Simulation summary

| Formula | Symmetry | Theory | Result |
|---|---|---|---|
| NaCaIrH6 (sodium calcium iridium hydride) | F-43m, cubic | r²SCAN shifted to the HSE06 gap + spin-orbit coupling | refractive index in the long-wavelength limit 1.94; high-frequency dielectric constant ε∞ 3.76; refractive index at a wavelength of 589 nm 1.98; Abbe number 32; direct absorption onset at α = 1 μm⁻¹ 5.20 eV; calculated onset–gap separation (E_onset − E_gap) 0.69 eV |
| Ba2Sn | Fm-3m | r²SCAN shifted to the HSE06 gap | refractive index in the long-wavelength limit 3.27; high-frequency dielectric constant ε∞ 10.7; refractive index at a wavelength of 589 nm 3.79; direct absorption onset at α = 1 μm⁻¹ 0.67 eV; calculated onset–gap separation (E_onset − E_gap) 0.14 eV; direct absorption onset at α = 10 μm⁻¹ 1.55 eV |
| GaOF | Pmmn | r²SCAN+rVV10 shifted to the HSE06 gap | refractive index in the long-wavelength limit 1.69; high-frequency dielectric constant ε∞ 2.86; refractive index at a wavelength of 589 nm 1.71; birefringence Δn at long wavelengths 0.065; optical anisotropy Δn (589 nm) 0.070; Abbe number 62 |
| C10H13ClN4O5S2 | P-1, triclinic | r²SCAN+rVV10 shifted to the HSE06 gap | refractive index in the long-wavelength limit 1.76; high-frequency dielectric constant ε∞ 3.10; refractive index at a wavelength of 589 nm 1.80; birefringence Δn at long wavelengths 0.303; optical anisotropy Δn (589 nm) 0.356; Abbe number 23 |
| CsCu2ICl2 | P21/m, monoclinic | r²SCAN+rVV10 shifted to the HSE06 gap | refractive index in the long-wavelength limit 1.93; high-frequency dielectric constant ε∞ 3.72; refractive index at a wavelength of 589 nm 1.98; birefringence Δn at long wavelengths 0.048; optical anisotropy Δn (589 nm) 0.060; Abbe number 25 |
| GdBiSe3 (gadolinium bismuth selenide) | R3m, rhombohedral | r²SCAN+rVV10 shifted to the HSE06 gap | refractive index in the long-wavelength limit 3.20; high-frequency dielectric constant ε∞ 10.2; refractive index at a wavelength of 589 nm 3.97; birefringence Δn at long wavelengths 0.214; optical anisotropy Δn (589 nm) 0.559; direct absorption onset at α = 1 μm⁻¹ 1.70 eV |
| CsBSe2 | C2/c, monoclinic | r²SCAN+rVV10 shifted to the HSE06 gap | refractive index in the long-wavelength limit 2.10; high-frequency dielectric constant ε∞ 4.41; refractive index at a wavelength of 589 nm 2.17; birefringence Δn at long wavelengths 0.196; optical anisotropy Δn (589 nm) 0.222; Abbe number 21 |
| C3H6NO5PZn | P21/c, monoclinic | r²SCAN+rVV10 shifted to the HSE06 gap | refractive index in the long-wavelength limit 1.61; high-frequency dielectric constant ε∞ 2.58; refractive index at a wavelength of 589 nm 1.62; birefringence Δn at long wavelengths 0.048; optical anisotropy Δn (589 nm) 0.051; Abbe number 63 |